intermetallic Au₂InGa₂ in P6₃/mmc, +2% axial strain in the [0001] direction | r2SCAN meta-GGA | mean transverse strain -0.663 %
As₂Ga₄NP in R3m, under an applied pressure of 7.5 GPa | r2SCAN meta-GGA | lattice constant a 3.690 Å | lattice constant c 36.35 Å | density 5.506 g/cm³ | mean distance to the nearest neighbour 2.197 Å | shortest distance from As to its first shell of neighbours 2.320 Å | longest distance from As to its first shell of neighbours 2.382 Å